DFT results

We ran transition-state theory on r2SCAN+rVV10 (no better than guessing on published processes) on the initial uptake of WOCl4 with no inhibitor on clean W(110) vs. a-Si3N4, σ(NH2) = 4.3 nm⁻², σ(NH) = 4.3 nm⁻² (precursor supplied at 10 Pa) (remark: this method missed its lab check on sticking probabilities; first steps on ideal surfaces, not a film's selectivity; one patch of a glass that a learned potential made; the slab has a lower form; this approach missed its lab check on selectivity; uptake on W(110) may be too high) and found that its log10 of the uptake rate on W(110) over that on Si3N4 (250 °C) is 0.0, its log10 of the uptake rate on W(110) over that on Si3N4 (400 °C) is 0.0 and its log10 of the uptake rate on W(110) over that on Si3N4 (550 °C) is 0.1.